At the r²SCAN level, a neutral Se antisite on the Pb site in ordered PbSe0.5Te0.5 [I41/amd] (cell size N_atoms = 32) shows an average displacement of first-nearest-neighbor atoms away from the defect site of -0.015 Å and a largest displacement magnitude among host-lattice atoms of 0.255 Å.

At the r²SCAN level, a neutral Al-on-Co antisite in CoNiCu3Al5 [P4mm] (40-atom cell) shows an average displacement of first-nearest-neighbor atoms away from the defect site of 0.111 Å and a largest displacement magnitude among host-lattice atoms of 0.131 Å.

According to r²SCAN, a neutral C vacancy (site 7 of 7) in Hf3TaNb3C7 [Cm] (42-atom cell) has an average displacement of first-nearest-neighbor atoms away from the defect site of 0.133 Å and a largest displacement magnitude among host-lattice atoms of 0.146 Å.

At the r²SCAN level, a neutral Ga-site vacancy (site 1 of 2) in Al4Ga2InP7 [Imm2] (cell size N_atoms = 28) shows an average displacement of first-nearest-neighbor atoms away from the defect site of -0.692 Å and a largest displacement magnitude among host-lattice atoms of 2.368 Å.

At the r²SCAN level, a neutral As-site vacancy (site 1 of 4) in GaIn2As2Sb [Pmm2] (cell size N_atoms = 24) shows an average displacement of first-nearest-neighbor atoms away from the defect site of -0.143 Å and a largest displacement magnitude among host-lattice atoms of 0.757 Å.

According to r²SCAN, a neutral Ni-site vacancy (site 1 of 2) in Ni2FeRhO6 [R3] (cell size N_atoms = 40) has an average displacement of first-nearest-neighbor atoms away from the defect site of 0.127 Å and a largest displacement magnitude among host-lattice atoms of 0.295 Å.

At the r²SCAN level, a neutral Nb antisite on the Mg site in GaOsNbMg [F-43m] (cell size N_atoms = 32) shows an average displacement of first-nearest-neighbor atoms away from the defect site of 0.004 Å and a largest displacement magnitude among host-lattice atoms of 0.018 Å.

According to GGA-PBEsol, a neutral Fe-site vacancy (4-fold site) in Fe6ZrP4 [P-6m2] (cell size N_atoms = 33) has an average displacement of first-nearest-neighbor atoms away from the defect site of -0.046 Å and a largest displacement magnitude among host-lattice atoms of 0.056 Å.